Al0.67Sc0.33N (wurtzite), Y content 2.08% of cation sites, stress-free, one quasi-random Al31Sc16YN48 cell; DFT-PBEsol (remark: the same calculation in r2SCAN+rVV10 missed its lab check); k_t^2: 24.8 %
alpha-Al2O3 (space group R-3c), Bi on Al's site, neutral, 1e20 defects/cm³, averaged over directions; HSE06 (partly with r2SCAN force constants) + T-matrix and Boltzmann transport (remark: the same calculation in r2SCAN missed its lab check; may not be converged in the phonon mesh); phonon thermal conductivity at 300 K with the defect's mass mismatch but unchanged force constants: 26.2 W/mK; lattice thermal conductivity at 300 K with defect scattering from force-constant changes only: 29.7 W/mK
bare Ru(0001), reacted SnCl4 (split into Sn (on Ru) and 4 × Cl (on Ru)), coverage 0.99 per nm²; r2SCAN on r2SCAN+rVV10 geometries (remark: other products may be lower); WF after adsorption: 4.83 eV
w-AlN, point defect In_{Al}, neutral, 1e20 defects/cm³; PBEsol (partly with r2SCAN force constants) + T-matrix and Boltzmann transport (remark: the same calculation in r2SCAN missed its lab check); avg. phonon-defect relaxation rate 1/τ_def (f = 2 THz): 3.1 ns⁻¹; avg. phonon-defect relaxation rate 1/τ_def (f = 3 THz): 61 ns⁻¹; avg. phonon-defect relaxation rate 1/τ_def (f = 4 THz): 450 ns⁻¹; avg. phonon-defect relaxation rate 1/τ_def (f = 6 THz): 70 ns⁻¹; avg. phonon-defect relaxation rate 1/τ_def (f = 8 THz): 76 ns⁻¹; avg. phonon-defect relaxation rate 1/τ_def (f = 12 THz): 67 ns⁻¹